Computed values

Sc3MgFe2 (space group P4/mmm) by r²SCAN => ΔH_f 0.0 eV per atom
Ba(NH2)2 (space group I4_1/amd) by r²SCAN => ΔH_f -0.6 eV per atom; vs experiment: Ba(NH2)2 (Cc): formation enthalpy = -78.9 kcal/mol (298 K)